{"compound": "Na₂UF₆", "space_group": "P-3", "system": "strontium replacing sodium (site 1 of 3), 1-in-8 replacement", "method": "PBEsol", "unit-cell parameter a [Å]": 6.135, "cell parameter along the c axis [Å]": 7.209, "average distance from the dopant site to its 6 nearest neighbors [Å]": 2.402, "relative change in volume per atom [%]": 2.178}